First-principles data

Within r2SCAN, the Ti-Ir-Rh-Ga compound TiIrRhGa (space group F-43m) is found to have a mass density of 12.04 g cm⁻³, a mean nearest-neighbor separation of 2.644 Å, a lattice parameter a of 6.106 Å and an avg. NN distance at the Rh site (8 neighbors) of 2.644 Å.

Within HSE06, SrAgO2 (space group P4/mmm) (remark: without LO-TO splitting) is found to have a top zone-centre optical mode of 558 cm⁻¹.

Within HSE06, SrGaAlTeSe3 (space group Aem2) is found to have a calculated electronic band gap of 2.35 eV.

Li2TiCl6 (lithium titanium chloride) (space group R-3) was studied in rVV10, where its second-order elastic constant C13 equals 7.48 GPa, its second-order elastic constant C33 equals 30.05 GPa, its second-order elastic constant C44 equals 6.36 GPa and its Poisson's ratio (Hill) equals 0.268.

Within SG4, ordered Sn0.25Ge0.75S0.5Se0.5 (space group R3m) (under 3 GPa pressure) is found to have an average volume per atom of 20.2 Å^3/atom.

Within rSCAN, the La-Al compound LaAl3 (space group Pm-3m) is found to have an average volume per atom of 22.0 Å^3/atom.

the Ti-Mo-Ru-Ir compound TiMoRu3Ir3 (space group P4mm) (at the lattice parameters of TiMoRu3Ni3) was studied in PBEsol, where its mean density of states in a window of roughly ±0.2 eV centred on E_F equals 0.696 states/eV per atom.

CaRh3SnGe (calcium rhodium tin germanide) (space group P-6m2) was studied in PET-OMat-S (machine-learned potential), where its average volume per atom equals 19.0 Å^3/atom.

Within PBE0+SOC, Ca6SSe3Te2 (space group C2/m) is found to have a calculated electronic band gap of 3.00 eV.

Within LDA, Zr2NbC3 (zirconium niobium carbide) (space group I4/mmm) is found to have an average volume per atom of 11.8 Å^3/atom.

the Al-Ru-Ga compound Al2RuGa3 (space group R-3m) was studied in HSE12, where its mean density of states in a window of roughly ±0.2 eV centred on E_F equals 0.355 states/eV per atom.

the Ag-Au-Sn compound AgAuSn8 (space group C222) (-1% equibiaxial strain in (100)) was studied in r2SCAN (remark: without LO-TO splitting), where its top zone-centre optical mode equals 139 cm⁻¹.

Within PET-OMAD-S (machine-learned potential), In5Ga2Sb7 (indium gallium antimonide) (space group I-4m2) is found to have a G_Hill of 21.24 GPa, a polycrystalline Young's modulus (Hill) of 54.71 GPa, a second-order elastic constant C11 of 74.67 GPa, a second-order elastic constant C12 of 18.85 GPa, a second-order elastic constant C13 of 34.91 GPa and a second-order elastic constant C33 of 60.48 GPa.

Within PBEsol, the Be-Ir-In compound Be4IrIn (space group F-43m) is found to have a K_0 of 176 GPa.

Within LDA, TiAl5 (space group C2/m) is found to have a mean density of states in a window of roughly ±0.2 eV centred on E_F of 0.693 states/eV per atom.

Within MACE-MPA-0 (machine-learned potential), BaGd2O3 (barium gadolinium oxide) (space group P-3m1) (remark: not the ground state) is found to have a G_Hill of 49.49 GPa, a polycrystalline Young's modulus (Hill) of 124.6 GPa, a second-order elastic constant C11 of 161.1 GPa, a second-order elastic constant C12 of 57.66 GPa, a second-order elastic constant C13 of 49.88 GPa and a second-order elastic constant C33 of 141.7 GPa.